crystal; system; functional; remark; ordinary component of the high-frequency dielectric tensor, E ⊥ c; optical dielectric constant along the c-axis
wurtzite AlN co-doped with Mg (12.5% of cation sites) and Zr (12.5% of cation sites); zero pressure, one Al₃₆Mg₆Zr₆N₄₈ SQS; r2SCAN+rVV10; this method missed its lab check; 4.75; 5.00
wurtzite AlN co-doped with Mg (8.33% of cation sites) and Hf (8.33% of cation sites); (0001) film, ε_xx = ε_yy = +2%, single SQS cell (Al₄₀Mg₄Hf₄N₄₈); DFT-r2SCAN; the same calculation in r2SCAN+rVV10 missed its lab check; 4.51; 4.75
wurtzite GaN co-doped with Mg (12.5% of cation sites) and Zr (12.5% of cation sites); zero pressure, one Ga₃₆Mg₆Zr₆N₄₈ SQS; r2SCAN+rVV10; this method missed its lab check; 5.66; 5.88
cation-deficient wurtzite Al₀.₇₅Sc₀.₂₅N with 2.08% of cation sites vacant to compensate O on 6.25% of anion sites; (0001) film, ε_xx = ε_yy = 0%, single SQS cell (Al₃₅Sc₁₂N₄₅O₃); DFT (LDA); the same calculation in r2SCAN+rVV10 missed its lab check; 5.00; 5.20
wurtzite GaN with Be on 12.5% of the cation sites and Sn on 12.5% of the cation sites; stress-free, one quasi-random Ga36Be6Sn6N48 cell; DFT-HSE06; the same calculation in r2SCAN+rVV10 missed its lab check; 5.28; 5.47
wurtzite Zn0.67Mg0.33O with Zr on 4.17% of the cation sites and compensating vacancies on 4.17% of the cation sites; stress-free, one quasi-random Zn28Mg16Zr2O48 cell; r2SCAN+rVV10; this method missed its lab check; 3.60; 3.69
wurtzite Al₀.₇₅Sc₀.₂₅N with Zn on 12.5% of the cation sites and compensating vacancies on 4.17% of the N sites; zero pressure, one Al₃₀Sc₁₂Zn₆N₄₆ SQS; DFT-PBEsol; the same calculation in r2SCAN+rVV10 missed its lab check; 5.60; 5.98
wurtzite Al₀.₆₇Sc₀.₃₃N containing 2.08 at.% yttrium relative to total cations; zero pressure, one Al₃₁Sc₁₆YN₄₈ SQS; DFT-PBEsol; the same calculation in r2SCAN+rVV10 missed its lab check; 5.48; 5.77
wurtzite GaN with La on 33.3% of the cation sites; (0001) film at +3% biaxial strain, one quasi-random Ga32La16N48 cell; DFT-PBEsol; the same calculation in r2SCAN+rVV10 missed its lab check; 7.72; 7.51
wurtzite GaN containing 16.7 at.% lutetium relative to total cations; (0001) film, ε_xx = ε_yy = +1%, single SQS cell (Ga₄₀Lu₈N₄₈); r2SCAN+rVV10; this method missed its lab check; 5.70; 5.80
wurtzite Al₀.₆₇Sc₀.₃₃N containing 12.5 at.% indium relative to total cations; zero pressure, one Al₂₆Sc₁₆In₆N₄₈ SQS; DFT-HSE06; the same calculation in r2SCAN+rVV10 missed its lab check; 4.95; 5.19
wurtzite ZnO containing 33.3 at.% magnesium relative to total cations; (0001) film, ε_xx = ε_yy = +3%, single SQS cell (Zn₃₂Mg₁₆O₄₈); DFT-r2SCAN; the same calculation in r2SCAN+rVV10 missed its lab check; 3.68; 3.72